{"formula": "Hf2Te2H3F", "sg": "Fmmm, orthorhombic", "xc": "PET-MAD-S 1.6 (machine-learned potential)", "remark": "doubtful: the cell and its end members may not have kept one structure", "energy of mixing ΔE_mix (reference states: HfTeF2 and HfTeH2, both in space group P4/mmm) [meV/atom]": 24.89}